## monoclinic YSiHBrF₃ (P2/m), (001) facet
r2SCAN results
surface energy σ: 0.02 J/m^2

## TlCu3In7Te12I (R3), (01-12) surface
r2SCAN+rVV10 results
surface energy σ: 0.38 J/m^2

## rhombohedral ScAlO₃ (scandium aluminate) (R3c), (10-14) facet
r2SCAN results
surface energy σ: 1.80 J/m^2

## ScTeS (P-1), (011) surface
r2SCAN results
surface energy σ: 0.08 J/m^2

## trigonal Cu₂AuVSe₄ (P-3m1), (10-11) facet
r2SCAN results
surface energy σ: 0.37 J/m^2

## monoclinic Zr₃TiTa₁₆N₂₄ (C2/m), (023) facet
r2SCAN results
surface energy σ: 2.21 J/m^2

## CaZn2OS2 (P3m1), (11-20) surface
r2SCAN results
surface energy σ: 0.70 J/m^2

## Hf3ZrB4N (Pmmm), (110) surface
PBEsol results
surface energy σ: 2.68 J/m^2

## monoclinic CsKIn₂Sb₈ (C2), (10-2) facet
r2SCAN+rVV10 results
surface energy σ: 0.45 J/m^2

## triclinic (C₂H₆)(CH₄)(HCl)₂(PCl₂F) (P-1), (3-10) facet
r2SCAN+rVV10 results
surface energy σ: 0.10 J/m^2

## rhombohedral PtTe (R-3m), (0001) facet
r2SCAN+D4 results
surface energy σ: 0.29 J/m^2

## monoclinic Nd₇Mn₉O₂₈ (Pm), (101) facet
r2SCAN results
remark: may be polar
surface energy σ: 1.12 J/m^2